Compound, Space group, System, Method, Result
LuSi, #63, -, r2SCAN, volume 19.8 Å3/atom
Pt5Au, #123, -2.4% biaxial strain in the (001) plane, EAM (force field), wavenumber of the lowest-lying optical phonon at the Brillouin zone centre (negative if imaginary) 45.89 1/cm